{"formula": "monoclinic Pt-Ag-Au compound PtAgAu", "sg": "C2/m, no. 12", "xc": "r²SCAN", "mean Bader charge on platinum atoms [e]": -0.17, "mean Bader charge on silver atoms [e]": 0.26, "mean Bader charge on gold atoms [e]": -0.09}